r2SCAN+rVV10 predicts that (H3O)Ag(HSO4)2 in P21/c has a mean Bader basin volume (Ag) of 18.5 Å³, a mean Bader basin volume (H) of 1.3 Å³, a mean Bader basin volume (S) of 3.7 Å³ and a mean Bader basin volume (O) of 15.6 Å³.